| Compound | Space group | Case | Functional | Remark | Result |
|---|---|---|---|---|---|
| CoFeNi3Pt3 | C2/m | - | HISS | - | net magnetic moment μ 1.20 Bohr magnetons per atom |
| MoCo5Pt6 | Immm | (001) surface, 11.3 Å film | PBEsol | - | mean distance to the closest neighbouring atom 2.564 Å; slab thickness d between the centres of the outermost atoms 9.392 Å; minimum atomic pair distance r_min 2.458 Å |
| Cd3S3Te2Zn2 | Cm | - | HSE06 | - | computed VBM–CBM gap 1.46 eV |
| AlNaSe2 (010) | C2/c | 13.2 Å film | MS1 | - | E_vac − E_VBM 6.16 eV |
| ordered W0.4Mo0.6 | I4/mmm | - | HSE06 | - | computed VBM–CBM gap 0.00 eV |
| As3Ga3InSb | P3m1 | Si_Ga (next to 1 As and 3 Sb), 1 in 12 | PET-OMat-S+D3(BJ) (machine-learned potential) | - | ΔE_sub 0.73 eV |
| AsO4Pd | I41md | - | OFR2 | - | DOS near E_F (about ±0.4 eV) 0.328 states/eV per atom |
| NiCu2 | P-3m1 | (0001) surface, 18.4 Å film | LDA | doubtful: it includes the strain energy of another functional's geometry | surface energy 1.87 J/m2 |
| Mg2Pb3Se3TeS | Imm2 | - | PBEsol | - | formation energy -0.71 eV atom⁻¹ |
| Ge3C5 | Cm | - | GFN1-xTB (tight binding) | - | conduction-band effective mass 0.48 m0 |
| Al2CaO6Si | Cc | Zn_Al (4-fold site), 1 in 8 | r2SCAN0 | - | computed largest spacing between adjacent energy levels near the Fermi level 4.018 eV; computed highest occupied to lowest unoccupied eigenvalue gap 3.290 eV; total magnetic moment per cell 1 μ_B; maximum site-projected spin moment 0.770 μ_B |
| Ru5Rh4Pt | Pm | neutral Ru-on-Rh antisite (next to 2 Pt, 6 Rh and 4 Ru), 40-atom cell | HSE06 | - | DOS near E_F (about ±0.4 eV) 0.887 states/eV per atom |
| HfPtSe2Te2 | Cm | sheet, 3 layers | HSE06+D3(BJ) | - | computed smallest direct gap 0.799 eV |
| ordered Ba0.5Sr0.5Ge (010) | Pmc21 | 18.8 Å film | PBEsol | - | work function φ 2.58 eV |
| AuSb2Sn (100) | Cmmm | 5.9 Å film | r2SCAN | - | surface energy 0.30 J/m2 |
| NbPd6Pt2 (001) | C2/m | 11.8 Å film | r2SCAN | - | DOS near E_F (about ±0.2 eV) 0.888 states/eV per atom |
| GaIn2N3 | Cc | Li_i^{0}, 36-atom cell, from the pure elements | vdW-DF2 | doubtful: it includes the strain energy of another functional's geometry | formation enthalpy 1.28 eV |
| BC5Mo2Si2Ta2 | P3m1 | far pair | HSE06 | - | DOS near E_F (about ±0.4 eV) 0.340 states/eV per atom |
| Br6Cu2Mo | R-3 | sheet, 1 layer | rVV10 | - | energy of cleavage 0.34 J/m2 |
| PSr2 (11-20) | R-3m | 11.1 Å film | vdW-DF | - | DOS near E_F (about ±0.2 eV) 0.307 states/eV per atom |
| Ag4Al2La | - | (100) film, about 10 Å thick (on the ordered crystal's own axes) | MS-B86bl | doubtful | DOS near E_F (about ±0.2 eV) 0.500 states/eV per atom |
| Ag2AuPt | Pmm2 | - | EAM (force field) | without LO-TO splitting | maximum zone-center phonon frequency (no LO-TO splitting) 174 cm⁻¹ |
| Mo3Nb2S7Se3 | - | sheet | r2SCAN | - | lattice parameter a 3.292 Å; b-axis lattice constant 28.53 Å; thickness d from the bottommost to the topmost atom 3.322 Å |
| AlMg7 | I4/mmm | Mg_i^{0}, 40-atom cell, Al-rich | PET-OMat-S (machine-learned potential) | - | formation enthalpy 1.65 eV |
| double perovskite MnNiO6Sc2 (010) | - | 10.7 Å film | HISS | not the ground state | net magnetic moment μ 0.50 Bohr magnetons per atom |
| Sc2In2AlGa2N7 | Cm | - | HSE06 | - | computed VBM–CBM gap 3.01 eV |
| Al2BaLaO6 | Fm-3m | K_La, 1 in 4 | HSE06 | - | ΔE_sub 9.93 eV |
| brownmillerite Al2Ca2O5 | - | Pd_Ca, 12.5% Pd | HISS | - | computed largest spacing between adjacent energy levels near the Fermi level 3.870 eV; computed highest occupied to lowest unoccupied eigenvalue gap 3.870 eV; total magnetic moment per cell 2 μ_B; maximum site-projected spin moment 1.455 μ_B |
| C4Ta3Zr | R-3m | V_Ta^{0} (site 1 of 2), 32-atom cell, from the pure elements | r2SCAN | - | formation enthalpy 5.27 eV |
| Cl6HgK2Pb | R3 | Sr_K (site 2 of 2), 1 in 6 | HSE06 | - | ΔE_sub -1.82 eV |
| CdSb2Sr2 (100) | Cmc21 | 4.7 Å film | PBEsol | - | electron affinity χ 3.29 eV |
| LaNiRhSi2 (100) | I-4m2 | 8.1 Å film | PBEsol+DMFT | - | computed VBM–CBM gap 0.00 eV |